Computed values

amorphous multicomponent oxide with In, Ga and Zn cations in a mole ratio of 3:1:2, O atom (bonded to 4 In; 3.12 Å from the defect) at an O vacancy holding two H (charge 0; as two H on metals; the missing O was bonded to 4 In; nearest metals In at 2.1 Å, In at 2.2 Å, In at 2.5 Å, In at 2.5 Å and Ga at 3.6 Å) by LAK on r2SCAN geometries (remark: such values missed their lab check; a learned potential made the glass) -> quadrupole coupling C_Q of ¹⁷O -1.47 MHz
Ge3≡Ge• center with its central Ge replaced by N near the interface between GeO2 and Ge(001), distance from interface 1 into the Ge: 0.8 Å by HSE06 (remark: one site in one model; shallow levels aren't counted) -> stable charge across the gap of Ge 0.00 e
clean Au(111) single-crystal surface, ordered monolayer of the carboxylic acid C7H6O2 (R-COOH → RCOO* + ½ H2, R = phenyl) by r2SCAN+rVV10 on rev-vdW-DF2 geometries (remark: this kind of calculation missed its lab check; without the herringbone reconstruction) -> packing density with the lowest energy per molecule (out of 3.43, 3.92 and 4.58) 4.58 molecules/nm²
monoclinic ZrO2 in P2_1/c, monoclinic, gallium-for-zirconium substitution paired with a nitrogen-for-oxygen substitution, charge +3, spin 1/2, on the O site with 3 Zr at a mean 2.09 Å, about C1 symmetry, nucleus: O with 1 Ga at 1.91 Å and 3 Zr at 2.21 to 2.29 Å, 2.72 Å from the atom with the most spin by DD-PBE0 on HSE06 geometries -> isotropic ¹⁷O hyperfine coupling a -2.21 MHz, axial ¹⁷O hyperfine coupling b (A∥ = a + 2b) -2.40 MHz, quadrupole coupling eQVzz/h of ¹⁷O -2.17 MHz, net spin on the atom (in its Voronoi cell) 0.013 electrons
fluorine-terminated (0001) surface of α-quartz SiO2 (9.7 F atoms per nm²), etch step (*O)SiF3 + H(g) → *O• + SiHF3(g) (H• breaking the last Si-O back bond, from the Si side; once the site has reacted with 1 HF), cell area 1.44 nm² by HSE06-D3(BJ)//r2SCAN+rVV10 with a CCSD(T) cluster correction (remark: not checked against measurements) -> adsorption energy before reaction (negative if bound) 0.00 eV, reaction energy (from the separated reactants to the separated products) 2.20 eV, reaction energy (from the separated reactants to the adsorbed products, before desorption) 1.81 eV, desorption energy of the gaseous product 0.39 eV
reaction Ru(CH3)Cp(CO)2* → RuCp(CO)2* + CH3* on Ru(0001) precovered with 1.9 (Cp) per nm², supercell area of 1.59 nm² by harmonic transition-state theory on r2SCAN+rVV10//rev-vdW-DF2 (remark: the same calculation in rev-vdW-DF2 missed its lab check on clean surfaces' barriers; may be too fast, as any rise to the separated fragments isn't counted) -> log10 of the forward rate constant in s⁻¹ (200 °C) 7.0, log10 of the forward rate constant in s⁻¹ (300 °C) 8.0, log10 of the forward rate constant in s⁻¹ (400 °C) 8.8, log10 of the reaction probability per collision from the gas (300 °C, if the layer doesn't block it) 0.0
Cu in Fm-3m, cleavage through a sheet of Zn on Cu sites in the (100) plane, 3.92 Zn per nm² or 1 per 4 primitive cells of the plane, neutral cell, cut between atomic planes 1.79 Å apart by r2SCAN+rVV10 on r2SCAN geometries (remark: not checked against measurements) -> relaxed work of separation (both faces together) 3.88 J/m²
Si_C defect near the SiO2/4H-SiC(11-20) interface after nitridation of the SiO2, interface 2, 6.8 Å deep in SiC (4H polytype), site with Si coordination number 4 by r2SCAN (remark: one site in one model; the same calculation in HSE06 missed its lab check) -> transition level above valence band of 4H-SiC (+1/0) 0.07 eV